Computed values

We ran DFT (r2SCAN) on O-deficient site (V_O) with added H close to the a-ZrO2/a-Al2O3 interface (in the amorphous Al2O3, 0.1 Å away from interface 1) (remark: one site in one model; shallow levels aren't counted; the passivant doesn't stay bonded at the defect; the defect moves or rebonds away from this site; includes a wider rearrangement of the stack) and found that its stable charge state at the VBM of amorphous ZrO2 is 3 e and its stable charge state with the Fermi level at the conduction band minimum of a-ZrO2 is -1 e.